Within DD-PBE0 on HSE06 geometries, Pt at an interstitial site (Ptᵢ) in corundum (Al₂O₃) (charge +1, spin 1/2, about C1 symmetry, nucleus: Pt with 5 O at 2.02 to 2.31 Å and 1 Al at 2.19 Å, part of the defect and with the most spin) (remark: transition-metal guests' couplings missed their lab check; much of the isotropic part may be the PAW potential's error; the orbital term is left out, and may be large) is found to have an A_iso(¹⁹⁵Pt) of -2472 MHz.
Pt at an interstitial site (Ptᵢ) in 4H-SiC (P6₃mc) (4H polytype, charge +1, spin 1/2, about C1 symmetry, nucleus: Pt with 3 C at 1.93 to 2.18 Å and 4 Si at 2.14 to 2.53 Å, part of the defect, 1.93 Å from the atom with the most spin) was studied in PBEsol on HSE06 geometries (remark: transition-metal guests' couplings missed their lab check; much of the isotropic part may be the PAW potential's error; the orbital term is left out, and may be large), where its A_iso(¹⁹⁵Pt) equals -333 MHz.
Within HSE, Pt replacing Hf (PtHf) in HfZrO₄ (Pc) (polar orthorhombic phase, Hf and Zr in alternate (001) planes, charge -1, spin 1/2, about C1 symmetry, nucleus: Pt with 5 O at 2.02 to 2.20 Å, part of the defect and with the most spin) (remark: transition-metal guests' couplings missed their lab check; much of the isotropic part may be the PAW potential's error; the orbital term is left out, and may be large) is found to have an A_iso(¹⁹⁵Pt) of 1571 MHz.
Within HSE, Pt on a lattice site (PtGe) in α-Ge (at the measured lattice, charge +1, spin 1/2, about C3v symmetry, nucleus: Pt with 4 Ge at 2.41 Å, part of the defect and with the most spin) (remark: transition-metal guests' couplings missed their lab check; sensitive to the k-mesh; much of the isotropic part may be the PAW potential's error; rough, as it's sensitive to the k-mesh; the orbital term is left out, and may be large) is found to have an A_iso(¹⁹⁵Pt) of -285 MHz.
Within r²SCAN on HSE06 geometries, Pt on Mg's site in MgO (Fm-3m) (charge -1, spin 1/2, about D4h symmetry, nucleus: Pt with 6 O at 2.24 to 2.45 Å, part of the defect and with the most spin) (remark: transition-metal guests' couplings missed their lab check; much of the isotropic part may be the PAW potential's error; the orbital term is left out, and may be large; in a test radical the isotropic part was over 25% off the all-electron value) is found to have an A_iso(¹⁹⁵Pt) of -2845 MHz.